Simulation summary

Compound; Symmetry; System; Theory; Formation energy [eV/atom]; experiment
Cu2RhSc; Pma2, orthorhombic; ISPIN = 1; r2SCAN meta-GGA; -0.5; -
ZnV2B3; Cmcm, orthorhombic; -; DFT (PBEsol); -0.6; -
WZn3PrN5; P2_1, monoclinic; -; r2SCAN meta-GGA; -0.6; -
Al2O3; C2/m, monoclinic; -; r2SCAN meta-GGA; -3.3; Al2O3 (phase not stated): formation enthalpy = -1669.8 kJ/mol (298 K)
Co3Mn2Y; P6/mmm, hexagonal; -; r2SCAN meta-GGA; -0.1; -
Ru2CuOI6; P2/c, monoclinic; -; r²SCAN+rVV10; -0.3; -
Sc3SiS2; Immm, orthorhombic; -; r2SCAN meta-GGA; -1.7; -
ZnSe; P4/nmm, tetragonal; ISPIN = 1; r²SCAN+rVV10; -0.6; ZnSe (F-43m): formation enthalpy = -38 kcal/mol (298 K)
AlZnMn2; Fm-3m, cubic; -; r2SCAN meta-GGA; -0.2; -
Hf4S5; Cm, monoclinic; -; r²SCAN+rVV10; -1.7; -
MnMgTe2; P3m1, trigonal; -; r²SCAN+rVV10; -0.7; -
MoLaO3; Pnma, orthorhombic; -; HSE06 hybrid DFT; -2.7; -
Sn2W3O8; R3m; no spin; r²SCAN+rVV10; -1.9; -
TaFe2Ca2N5; Pca2_1, orthorhombic; -; r2SCAN meta-GGA; -0.9; -
FeF3; C2/m, monoclinic; -; r²SCAN+U; -2.4; FeF3 (R-3c): formation enthalpy = -1042.3 kJ/mol (298 K)
SnGaNO4; Pmn2_1, orthorhombic; -; r²SCAN+rVV10; -1.6; -